Compound & System & Functional & Lowest ω_harm [cm^-1] \\
\hline
gaseous WC4F6O4, the monomer of W2(O2CCF3)4 & from the crystal with space group P-1, 1 formula unit per primitive cell, hypothetical packing copied from the Mo analogue & rev-vdW-DF2 & 6 \\